r2SCAN+rVV10 with HSE06 band edges predicts that Ag (111) deposited on LiO (112̄0), lattice match 3 (remark: this method failed a lab check: a barrier's change between two metals on one substrate) has a barrier height ΦBn of 1.51 eV and a barrier height ΦBp of 2.85 eV.
r2SCAN+rVV10 with HSE06 band edges predicts that the SrO (100)/CaBr₂ (100) interface has a hole barrier from SrO into CaBr₂ of 3.83 eV and an electron barrier from CaBr₂ into SrO of 2.72 eV.
r2SCAN+rVV10 predicts that R-3 ZnPdF6(01-12) on P21/c TaON(100) has an ideal work of separation (W_sep) of 1.19 J m⁻², a closest atomic contact across the interface of 2.02 angstrom and an interfacial dipole of 0.949 eV.
r2SCAN+rVV10 with HSE06 band edges gives TiSe₂ (0001) deposited on CuNbO₃ (021) (remark: this method failed a lab check: a barrier's change between two metals on one substrate) a barrier height ΦBn of 1.24 eV and a barrier height ΦBp of 1.00 eV.
r2SCAN+rVV10 with HSE06 band edges predicts that Cmcm MgTi2O5(001) on P42/mnm SnO2(101) has a hole barrier from MgTi₂O₅ into SnO₂ of -0.209 eV and an electron barrier from SnO₂ into MgTi₂O₅ of 1.39 eV.
DFT-r2SCAN gives Sr₂NiNbO₆ in I4/m (remark: the magnetic order is undecided) a magnetization M of 0.00 μB per atom.
DFT-r2SCAN predicts that Mg₃MoO₆ in R3 has a D_calc of 4.20 g cm⁻³, an E_compound − E_competing phases of 44 meV per atom and an E_coh per atom of 5.42 eV per atom.
HSE06 + spin-orbit coupling gives Al0.5625Ga0.4375As0.9375P0.0625/AlAs0.875P0.125 on GaAs(001) an electron barrier from Al₀.₅₆₂₅Ga₀.₄₃₇₅As₀.₉₃₇₅P₀.₀₆₂₅ into AlAs₀.₈₇₅P₀.₁₂₅ of -0.264 eV, a hole barrier from Al₀.₅₆₂₅Ga₀.₄₃₇₅As₀.₉₃₇₅P₀.₀₆₂₅ into AlAs₀.₈₇₅P₀.₁₂₅ of 0.281 eV, a calculated energy gap of Al₀.₅₆₂₅Ga₀.₄₃₇₅As₀.₉₃₇₅P₀.₀₆₂₅ of 1.96 eV and a calculated energy gap of AlAs₀.₈₇₅P₀.₁₂₅ of 1.97 eV.
r2SCAN+rVV10 with HSE06 band edges gives the trigonal GeO₂ (101̄0)/SnO₂ (101) interface a hole barrier from GeO₂ into SnO₂ of 0.103 eV and an electron barrier from SnO₂ into GeO₂ of 2.68 eV.
HSE06 + spin-orbit coupling gives In0.75Al0.25P/In0.3125Al0.6875As on GaAs(110) an electron barrier from In₀.₇₅Al₀.₂₅P into In₀.₃₁₂₅Al₀.₆₈₇₅As of -0.101 eV, a hole barrier from In₀.₇₅Al₀.₂₅P into In₀.₃₁₂₅Al₀.₆₈₇₅As of -0.270 eV, a calculated energy gap of In₀.₇₅Al₀.₂₅P of 1.93 eV and a calculated energy gap of In₀.₃₁₂₅Al₀.₆₈₇₅As of 1.56 eV.
DFT-r2SCAN gives Mg2ScO3 in Immm a K0 of 163 GPa.
r2SCAN+rVV10 predicts that Fd-3m Ca2Ta2O7(110) on F-43m CdS(110) has an ideal work of separation (W_sep) of 0.430 J m⁻², a closest atomic contact across the interface of 2.26 angstrom and an interfacial dipole of -0.292 eV.
r2SCAN+rVV10 predicts that SrNiF₆ (112̄0) with a rhombohedral MoS₂ (0001) overlayer has an ideal work of separation (W_sep) of 0.351 J m⁻², a closest atomic contact across the interface of 2.83 angstrom and an interfacial dipole of -1.93 eV.
HSE06 + spin-orbit coupling gives the InₓGa₁₋ₓSb (x = 0.4375)/InAs₁₋ₓSbₓ (x = 0.625) heterojunction grown on InAs₀.₃₇₅Sb₀.₆₂₅(001) (remark: a layer has next to no gap) an electron barrier from In₀.₄₃₇₅Ga₀.₅₆₂₅Sb into InAs₀.₃₇₅Sb₀.₆₂₅ of -0.295 eV, a hole barrier from In₀.₄₃₇₅Ga₀.₅₆₂₅Sb into InAs₀.₃₇₅Sb₀.₆₂₅ of 0.161 eV, a calculated energy gap of In₀.₄₃₇₅Ga₀.₅₆₂₅Sb of 0.108 eV and a calculated energy gap of InAs₀.₃₇₅Sb₀.₆₂₅ of -0.0267 eV.
r2SCAN+rVV10 gives Cu₃Al (021) with a NbB₂ (101̄1) overlayer, lattice match 2 an ideal work of separation (W_sep) of 2.91 J m⁻², a closest atomic contact across the interface of 2.08 angstrom and a work function difference (NbB₂ minus Cu₃Al) of -0.368 eV.
r2SCAN+rVV10 with HSE06 band edges predicts that the InSb (110)/PbZrO₃ (100) interface has a hole barrier from InSb into PbZrO₃ of 1.48 eV and an electron barrier from PbZrO₃ into InSb of -1.97 eV.
DD-RSH-CAM with spin-orbit coupling gives Sc2OSe2 in C2/m a calculated DD-RSH-CAM minimum direct gap minus fundamental gap of 0.58 eV.
r2SCAN+rVV10 gives LiF (100) with a Sn (110) overlayer a closest atomic contact across the interface of 3.36 angstrom and an interfacial dipole of 0.320 eV.
r2SCAN+rVV10 with HSE06 band edges predicts that P21/c Mg3P2O8(011) on P63mc GaN(11-20) has a hole barrier from Mg₃P₂O₈ into GaN of -2.56 eV and an electron barrier from GaN into Mg₃P₂O₈ of 1.48 eV.
r2SCAN+rVV10 gives a Ni (111) coating on ZnWO₄ (010) (wolframite structure) (remark: this method failed a lab check: a work of adhesion's change between two substrates) a separation work of 1.13 J m⁻², an interfacial work of adhesion (bounded above by 2γ of the metal) of 1.13 J m⁻² and a Young–Dupré contact angle of 123 °.
r2SCAN+rVV10 gives CaF₂ (110) with a GaP (110) overlayer an ideal work of separation (W_sep) of 0.802 J m⁻², a closest atomic contact across the interface of 2.03 angstrom and an interfacial dipole of 2.78 eV.
HSE06 with r2SCAN's spin-orbit shift predicts that a bilayer with HfSe₃ on top of WSeTe (remark: unreliable, as it has next to no gap) has a calculated energy gap of WSeTe of 1.49 eV and a calculated energy gap of HfSe₃ of 1.05 eV.
r2SCAN+rVV10 with HSE06 band edges predicts that TiTe₂ (0001) deposited on Ga₂AsP (100) [zincblende (110)] (remark: this method failed a lab check: a barrier's change between two metals on one substrate) has a barrier height ΦBn of 1.43 eV and a barrier height ΦBp of 0.331 eV.
r2SCAN+rVV10 with HSE06 band edges gives the MgTe₂O₅ (110)/InVO₄ (010) interface a hole barrier from MgTe₂O₅ into InVO₄ of 1.87 eV and an electron barrier from InVO₄ into MgTe₂O₅ of 0.497 eV.
r2SCAN+rVV10 gives GaAs (110) with a RbHoO₂ (101̄1) overlayer an ideal work of separation (W_sep) of 0.833 J m⁻², a closest atomic contact across the interface of 1.86 angstrom and an interfacial dipole of -3.14 eV.
HSE06 + spin-orbit coupling predicts that AlN/Al0.6875Ga0.3125N on AlN(10−10) (remark: this method failed a lab check: barrier for holes) has a hole barrier from AlN into Al₀.₆₈₇₅Ga₀.₃₁₂₅N of -0.285 eV.
r2SCAN+rVV10 gives Ba₃SnO (110) with a Ca (110) overlayer an ideal work of separation (W_sep) of 0.698 J m⁻², a closest atomic contact across the interface of 3.38 angstrom and a work function difference (Ca minus Ba₃SnO) of 1.19 eV.
r2SCAN+rVV10 with HSE06 band edges gives P4/nmm SnO(001) on Pm-3m LaAlO3(100) a hole barrier from SnO into LaAlO₃ of 3.21 eV and an electron barrier from LaAlO₃ into SnO of -1.41 eV.
r2SCAN+rVV10 predicts that bilayer TiTaS₄ has an out-of-plane interlayer force constant per unit area of 72.4 GPa/nm, a shear stiffness Ks of 23.4 GPa/nm and an interlayer gap d_gap (nucleus to nucleus) of 2.92 angstrom.
HSE06 + spin-orbit coupling predicts that the Al₀.₈₇₅Ga₀.₁₂₅P₀.₁₂₅Sb₀.₈₇₅/In₀.₆₈₇₅Al₀.₃₁₂₅P₀.₅Sb₀.₅ heterojunction grown on InAs(001) has a calculated energy gap of Al₀.₈₇₅Ga₀.₁₂₅P₀.₁₂₅Sb₀.₈₇₅ of 1.38 eV.
r2SCAN+rVV10 gives SrSn₂As₂ (0001) with a Cu (111) overlayer an ideal work of separation (W_sep) of 1.36 J m⁻², a closest atomic contact across the interface of 2.71 angstrom and a work function difference (Cu minus SrSn₂As₂) of 1.29 eV.
r2SCAN+rVV10 gives Fd-3m Mg2GeO4(111) on Pbcn CaNb2O6(100) an ideal work of separation (W_sep) of 2.60 J m⁻², a closest atomic contact across the interface of 2.00 angstrom and an interfacial dipole of 3.15 eV.